Calculated properties

1. interstitial O near the interfaces of the HfO2/SiO2/Si(001) structure, 2.7 Å into the amorphous SiO2 from interface 2, the first interface of SiO2 with HfO2, bonded to 2 Si at charge -1, bonded to 2 Si at charge -2: TASK (remark: one site in one model; shallow levels aren't counted; its rebonding leaves an atom further out short of a bond) most stable defect charge state with the Fermi energy at the top of the silicon valence band -1 e, stable charge state at the Si CBM -2 e
2. Ge(100)-(2×1):H with one H per dimer atom, etch step (*Ge)2(*GeH)Ge• + F2(g) → (*Ge)2(*GeH)GeF + F(g) (the dangling bond taking F from F2), simulation cell of 1.28 nm²: RPBE//r²SCAN+rVV10 (remark: not checked against measurements; other bonds change too) energy of reaction for infinitely separated reactants and products -2.72 eV, final-state energy relative to the separated reactants (products still adsorbed) -5.78 eV, desorption energy of the gas-phase product 3.06 eV
3. Be-doped polar orthorhombic Hf0.5Zr0.5O2 (Pca2₁) with Be on 3.12% of cation sites and charge-compensating vacancies on 1.56% of O sites, (111)-oriented film at -2% epitaxial strain, biaxial, one Zr16Hf15BeO63 special quasirandom structure, uniform switching in which polar layers become spacers and vice versa: DFT-r2SCAN (remark: the same calculation in r2SCAN+rVV10 missed its lab check; real films switch at far lower fields) intrinsic coercive field from the maximum slope of the switching path, forward 8.9 MV/cm, intrinsic Ec from the steepest slope of the path (backward) 5.6 MV/cm
4. gaseous HfCl4(NCMe), name: (acetonitrile)tetrachlorohafnium: G0W0@ωB97X-D3(BJ)//ωB97X-D3(BJ) (remark: not checked against measurements) vertical ionization energy from occupied level 13 (counted from the HOMO, degenerate levels as one) 24.3 eV, vertical ionization energy from occupied level 14 (counted from the HOMO, degenerate levels as one) 26.4 eV, vertical ionization energy from occupied level 15 (counted from the HOMO, degenerate levels as one) 30.5 eV